First-principles data

Calculations on orthorhombic Fe2GaCrO6 in Pna21 with r2SCAN+U yield an E_form of -1.99 eV per atom.
Calculations on monoclinic IrV2O5 in Cc with r2SCAN+U yield an E_form of -1.95 eV per atom.
Calculations on monoclinic Cu5ScO4 in P21/c with r2SCAN meta-GGA yield an E_form of -1.27 eV per atom.
Calculations on triclinic Ag2RuCO2F6 in P-1 with r2SCAN meta-GGA yield an E_form of -1.57 eV per atom.
With r2SCAN meta-GGA, we obtain for orthorhombic Ta4MnFe2Co3Si2 in Amm2 an E_form of -0.39 eV per atom.
Calculations on rhombohedral NiSe4 in R-3 with r2SCAN+rVV10 yield an E_form of -0.07 eV per atom.
With r2SCAN meta-GGA, we obtain for HfZr3C2 in P-3m1 an E_form of -0.70 eV per atom.
Calculations on Cs2Ag2ZnBi2 in C2/m with r2SCAN meta-GGA yield an E_form of -0.23 eV per atom.
Calculations on monoclinic LuAl3O6 in P21/c with r2SCAN meta-GGA yield an E_form of -3.44 eV per atom.
Calculations on orthorhombic CuPtMo2S6 in Pnma with r2SCAN+rVV10 yield an E_form of -0.72 eV per atom.
With r2SCAN meta-GGA, we obtain for LiNbVMoB6 in Pnma an E_form of -0.57 eV per atom.
With r2SCAN+rVV10, we obtain for orthorhombic Ca5P3 in Cmcm an E_form of -1.14 eV per atom.
Calculations on YCuMnO4 in P2/m with r2SCAN+U yield an E_form of -2.36 eV per atom.
With r2SCAN+rVV10, we obtain for HfWO5 in P21/c (no spin) an E_form of -2.96 eV per atom.
With r2SCAN meta-GGA, we obtain for rhombohedral MoIrAl3 in R-3m an E_form of -0.58 eV per atom.
With r2SCAN+rVV10, we obtain for trigonal NiGa2Sb3 in P3m1 an E_form of -0.17 eV per atom.